Simulation summary

transition-state theory on r²SCAN+rVV10 run on otherwise H-covered Si(001)-(2×1) with SB steps (rebonded), reaction SiH2Cl2(g) → SiHCl2* + H* (dissociative adsorption) at the two atoms of the upper terrace's last dimer (bare Si and bare Si), 4.73 nm² slab cell (remark: this method missed its lab check on barriers) finished: log₁₀ of the first-order rate constant for reaction from the adsorbed state, in s⁻¹, at 800 °C = 10.5